Simulation summary

Formula; Space group; Method; Result
ordered Cs2Te0.5Se0.5; P4/mmm, no. 123; r2SCAN meta-GGA; electronic band gap at the r2SCAN level without SOC 2.17 eV
Bi3InS6; Cmc2_1, no. 36; HSE06 hybrid DFT; calculated bandgap 2.12 eV